Computed values

Compound	Symmetry	Case	Method	Result
Zr2AlC MAX phase	P63/mmc	boron on the carbon site, x_B = 25%	DFT (r2SCAN)	a 3.340 Å; cell parameter along the c axis 14.65 Å; mean distance between the dopant and its 6 nearest neighbours 2.349 Å; relative change in volume per atom 1.772 %
Zn2ScInAl2O8	C2/m	-	DFT-PBEsol	calculated bandgap energy 2.7 eV